Calculated properties

Task: estimate the SevenNet-0 (machine-learned potential) result for Co8TiMn3Ga4 in Pm-3m.
Answer: polycrystalline longitudinal sound velocity 5.222 km s⁻¹, polycrystalline shear wave velocity 2.433 km s⁻¹ and θ_D from elastic constants 357.7 K

Task: estimate the MACE-MPA-0 (machine-learned potential) result for Ti₆Zn₂C in Fm3̄m.
Answer: polycrystalline longitudinal sound velocity 5.800 km s⁻¹, polycrystalline shear wave velocity 2.989 km s⁻¹ and θ_D from elastic constants 403.7 K

Task: estimate the SevenNet-l3i5 (machine-learned potential) result for Y3InN in Pm-3m (on the lattice of Y3TiN).
Answer: polycrystalline longitudinal sound velocity 4.783 km s⁻¹, polycrystalline shear wave velocity 2.653 km s⁻¹ and θ_D from elastic constants 311.0 K

Task: estimate the DFT (r2SCAN) result for MgYAu2 in P4/mmm.
Answer: polycrystalline longitudinal sound velocity 3.538 km s⁻¹, polycrystalline shear wave velocity 1.762 km s⁻¹ and θ_D from elastic constants 215.5 K

Q: What does DFT (PBEsol) give for SrFeAl₂ in Cmcm (remark: not the ground state)?
A: The polycrystalline longitudinal sound velocity is 4.808 km s⁻¹, the polycrystalline shear wave velocity is 2.775 km s⁻¹ and the θ_D from elastic constants is 335.3 K.

Task: estimate the SevenNet-0 (machine-learned potential) result for BaPbSc4O8 in F-43m.
Answer: polycrystalline longitudinal sound velocity 5.322 km s⁻¹, polycrystalline shear wave velocity 2.050 km s⁻¹ and θ_D from elastic constants 279.8 K

Q: What does DFT (r2SCAN) give for IrPd₃ in Pm3̄m?
A: The polycrystalline longitudinal sound velocity is 4.946 km s⁻¹, the polycrystalline shear wave velocity is 2.508 km s⁻¹ and the θ_D from elastic constants is 341.5 K.

Q: What does SevenNet-0 (machine-learned potential) give for Ni2AgS4 in Fd-3m?
A: The polycrystalline longitudinal sound velocity is 4.969 km s⁻¹, the polycrystalline shear wave velocity is 1.987 km s⁻¹ and the θ_D from elastic constants is 260.0 K.

Task: estimate the DFT (PBEsol) result for Co₅CuAg₆ in Cmmm.
Answer: polycrystalline longitudinal sound velocity 4.595 km s⁻¹, polycrystalline shear wave velocity 2.247 km s⁻¹ and θ_D from elastic constants 313.0 K

Task: estimate the PET-MAD-S 1.6 (machine-learned potential) result for Mg₂Y₆N in Fm3̄m.
Answer: polycrystalline longitudinal sound velocity 4.713 km s⁻¹, polycrystalline shear wave velocity 2.561 km s⁻¹ and θ_D from elastic constants 285.4 K

Task: estimate the EAM (force field) result for Pd₇Cu in Fm3̄m.
Answer: polycrystalline longitudinal sound velocity 4.693 km s⁻¹, polycrystalline shear wave velocity 2.089 km s⁻¹ and θ_D from elastic constants 288.3 K

Task: estimate the PET-OMAD-S (machine-learned potential) result for SrAu₄Sn in F4̄3m.
Answer: polycrystalline longitudinal sound velocity 3.088 km s⁻¹, polycrystalline shear wave velocity 1.314 km s⁻¹ and θ_D from elastic constants 160.8 K

Task: estimate the SevenNet-0 (machine-learned potential) result for MgSc₃O in Pm3̄m.
Answer: polycrystalline longitudinal sound velocity 8.280 km s⁻¹, polycrystalline shear wave velocity 4.369 km s⁻¹ and θ_D from elastic constants 561.1 K

Task: estimate the PET-OMAD-S (machine-learned potential) result for Pd3Al in Pm-3m (on the lattice of Pd3Sn).
Answer: polycrystalline longitudinal sound velocity 4.165 km s⁻¹, polycrystalline shear wave velocity 1.877 km s⁻¹ and θ_D from elastic constants 251.8 K

Task: estimate the MACE-MPA-0 (machine-learned potential) result for MnCo2Pb in Fm-3m.
Answer: polycrystalline longitudinal sound velocity 4.669 km s⁻¹, polycrystalline shear wave velocity 2.388 km s⁻¹ and θ_D from elastic constants 326.6 K

Task: estimate the DFT (PBEsol) result for RhNiCu₂Al₄ in Imma.
Answer: polycrystalline longitudinal sound velocity 6.281 km s⁻¹, polycrystalline shear wave velocity 3.330 km s⁻¹ and θ_D from elastic constants 475.3 K